DFT results

We ran WC on Zr8CuRuRh2 in I4/mmm (remark: doubtful: it includes the strain energy of another functional's geometry) and found that its formation enthalpy is -0.4 eV/atom.
When NiSiP2 in P-4m2 is calculated with HISS, the calculated band gap is 0.0 eV.
We ran DFT-PBEsol on In2AlP2Sb in P3m1 and found that its crystallographic density Dx is 4.607 g/cm³, its nearest-neighbor distance averaged over all atoms is 2.543 angstrom, its lattice parameter a is 4.192 angstrom, its c lattice constant is 10.43 angstrom and its avg. NN distance at the Al site (4 neighbors) is 2.538 angstrom.
We ran DFT-HSE06 on Cu8Ag in I4/mmm and found that its electronic DOS in a window of about ±0.2 eV centered on the Fermi energy is 0.236 states/eV per atom.
When Ga4Te3SSe2 in Cm is calculated with DFT-r2SCAN (remark: doubtful: the cell and its end members may not have kept one structure), the energy relative to the composition-weighted average of Ga2S2Se and Ga2Te2Se in their I41md forms is 6.843 meV per atom.
We ran DFT-HSE06 on Bi12SnO20 in I23 (-3.6% uniaxial strain along [111], other dimensions held) and found that its calculated minimum vertical band gap is 3.996 eV, its strain energy per atom is 6.548 meV per atom and its tension-positive uniaxial stress is -3.684 GPa.
When MoGeP in P4/nmm is calculated with revTPSS, the electronic DOS in a window of about ±0.2 eV centered on the Fermi energy is 0.761 states/eV per atom.
When Sr4MgZnAl2In4 in P1 is calculated with DFT-r2SCAN, the calculated band gap is 0.0 eV.